DFT results

## RuO4 on bare beta-Ga2O3(010), coverage 0.73 per nm², intact
r2SCAN+rVV10 results
remark: the gap nearly closes, so it's sensitive to the cell and method; the surface is metastable, as it has a lower form
shortest Ru_ads–O_surf bond distance: 2.28 Å
shortest O_ads–Ga_surf bond distance: 1.91 Å
largest-magnitude change in Ru-O bond length on adsorption (signed): 0.117 Å